Calculated properties

[r²SCAN+rVV10] Sn27.3In7.3O65.5 glass (remark: a learned potential made the glass): ε∞ = 4.38, zero-frequency dielectric constant = 16.0
[r²SCAN+rVV10] SbTeSe glass (atomic ratio Sb:Te:Se = 55:38:7) (remark: a learned potential made the glass): mass density = 5.919 g/cm^3, Young modulus = 24.132 GPa, mean coordination number ⟨r⟩ = 2.662, average bond length d_avg = 2.873 Å, formation energy = 0.009 eV atom⁻¹
[r2SCAN meta-GGA] Hf20.3Ti13O66.7 glass (remark: a learned potential made the glass): zero-frequency dielectric constant = 22.838
[r²SCAN+rVV10] amorphous Sb25Si20Ge13Se42 (remark: a learned potential made the glass; this method failed its lab check; its conductivities tend to be low): thermal conductivity at 100 K from Allen-Feldman theory = 0.132 W/m-K, thermal conductivity at 150 K from Allen-Feldman theory = 0.140 W/m-K, thermal conductivity at 200 K from Allen-Feldman theory = 0.143 W/m-K, thermal conductivity at 250 K from Allen-Feldman theory = 0.145 W/m-K, thermal conductivity at 400 K from Allen-Feldman theory = 0.147 W/m-K, thermal conductivity at 500 K from Allen-Feldman theory = 0.148 W/m-K
[r²SCAN+rVV10] amorphous Si17Te70Se13 (remark: a learned potential made the glass): harmonic specific heat at 100 K = 0.176 kJ/(kg K), harmonic specific heat at 150 K = 0.200 kJ/(kg K), harmonic specific heat at 200 K = 0.213 kJ/(kg K), harmonic specific heat at 250 K = 0.221 kJ/(kg K), harmonic specific heat at room temperature = 0.226 kJ/(kg K), harmonic specific heat at 400 K = 0.231 kJ/(kg K)
[r²SCAN+rVV10] Hf23.2Al7.6Ti3.8O65.4 glass (remark: a learned potential made the glass): ε∞ = 4.21, zero-frequency dielectric constant = 17.6
[r²SCAN+rVV10] Pb10Al6.6Bi4.6Te17.3O61.5 glass (remark: a learned potential made the glass): harmonic specific heat at 500 K = 0.352 kJ/(kg K), harmonic specific heat at 600 K = 0.362 kJ/(kg K)
[r²SCAN+rVV10] GeTeSe glass (atomic ratio Ge:Te:Se = 33:14:53) (remark: a learned potential made the glass): ε∞ = 7.69, zero-frequency dielectric constant = 12.1
[r²SCAN+rVV10] Hf18.9La13.5Zr3.2O64.4 glass (remark: a learned potential made the glass): ε∞ = 4.29, zero-frequency dielectric constant = 23.8
[HSE06 hybrid DFT] amorphous Si4O5N2, Cl on O's site, mean over sites (remark: this method failed its lab check in oxides; a learned potential made the glass; HSE06 spreads holes too much in silica; only 1 of 6 sites gave a value): effective correlation energy U_eff at q = 0 = 0.05 eV
[r2SCAN meta-GGA] amorphous Co91Nb7Zr2 (remark: a learned potential made the glass): harmonic specific heat at 100 K = 0.227 kJ/(kg K), harmonic specific heat at 150 K = 0.303 kJ/(kg K), harmonic specific heat at 200 K = 0.341 kJ/(kg K), harmonic specific heat at 250 K = 0.361 kJ/(kg K), harmonic specific heat at room temperature = 0.373 kJ/(kg K), harmonic specific heat at 400 K = 0.385 kJ/(kg K)
[r²SCAN with HSE06's shift] amorphous Nb21Hf12Te67 oxide (remark: a learned potential made the glass): calculated E_Tauc = 3.662 eV, index of refraction (n) for 633 nm light = 2.163
[r²SCAN+rVV10] La24.9Al11.8Ba4.1O59.2 glass (remark: a learned potential made the glass): mass density = 5.44 g/cm^3
[r²SCAN+rVV10] Hf19.9Ta7.1Si5.1O67.8 glass (remark: a learned potential made the glass): mass density = 7.98 g/cm^3
[r²SCAN+rVV10] GaAsTeSe glass (atomic ratio Ga:As:Te:Se = 12:33:24:31) (remark: a learned potential made the glass; this method failed its lab check; its conductivities tend to be low): κAF at room temperature = 0.145 W/m-K, Dth at room temperature = 0.109 mm²/s
[r²SCAN+rVV10] Al20.5B15.1P3.1O61.2 glass (remark: a learned potential made the glass): mass density = 2.604 g/cm^3, Young modulus = 91.636 GPa, avg. CN of cations = 3.965, average bond length d_avg = 1.658 Å, formation energy = -2.869 eV atom⁻¹